Computed values

Crystal & Space group & Case & Functional & Remark & E_vac − E_CBM [eV] \\
\hline
CuMoO4-III & - & (100) slab, 13.9 Å thick layer & TM & not the ground state & 4.81 \\
Cd3Hg2STe4 & R3m & (11-20) surface, 6.8 Å film & PBEsol & - & 3.99 \\
TlInF3 & C2/m & (110) surface, 4.2 Å film & PBEsol & - & 3.22 \\
Se6Sn2Zr & - & 2D slab & r²SCAN & - & 5.81 \\
BiKSSe & R3m & (11-20) slab, 4.2 Å thick layer & r²SCAN+rVV10 & - & 2.14 \\
AuCsPRb & Ama2 & (010) slab, 19.0 Å thick layer & r²SCAN+D4 & - & 1.94 \\
Se4Te2Zr3 & - & S dopant on a Te site in a sheet, with 25% sulfur & r²SCAN & - & 5.05 \\
Br2Li4O & I4/mmm & (100) slab, 9.7 Å thick layer & PBEsol & - & 1.78 \\
AsB4PSb2 & R3m & (11-20) slab, 7.0 Å thick layer & vdW-DF2 & - & 4.83 \\
AgAuK2S2 & C2/m & (010) slab, 6.3 Å thick layer & TM & - & 2.61 \\
I2NbSe2 & - & neutral Se vacancy (site 1 of 2) in a sheet, 30-atom host supercell & HSE06 & doubtful & 3.73 \\
BaGeP2 & I-42d & (110) slab, 20.3 Å thick layer & PBEsol & - & 3.14 \\
ordered Cd0.8Hg0.2S0.8Te0.2 & Cm & (010) slab, 4.2 Å thick layer & HSE06 & - & 3.47 \\
LuBiO4 & P2/c & (001) surface, 8.1 Å film & PBEsol & - & 6.39 \\
ordered Ga0.2Al0.8P0.4As0.6 & R3m & (11-20) slab, 7.9 Å thick layer & rMGGAC & - & 4.10 \\
As3Ga6P2Sb & Cm & (010) slab, 12.0 Å thick layer & HSE06 & - & 3.67 \\
BaNa2Se4Si & I-42m & (100) slab, 3.7 Å thick layer & r²SCAN & - & 3.41 \\
ordered Sc0.5Al0.5N & P4/nmm & (100) slab, 12.3 Å thick layer & r²SCAN+rVV10 & - & 3.02 \\
Br6NaRbTe & P312 & (11-20) slab, 14.7 Å thick layer & HSE06 & - & 4.53 \\
BaMgO2 & Pnma & (010) slab, 8.7 Å thick layer & MS0 & - & 1.22 \\
F8Fe2Hf & I-42m & (110) slab, 10.4 Å thick layer & r²SCAN & - & 4.77 \\
In2PAs & Pmc21 & (010) surface, 14.6 Å film & r²SCAN & - & 4.18 \\
F5NiY & C2/c & (100) slab, 8.1 Å thick layer & HSE06 & not the ground state & 3.68 \\
MgMoO6Te & - & vanadium dopant on a Mo site in a sheet, site fraction 1/4 & HSE06 & doubtful & 7.66 \\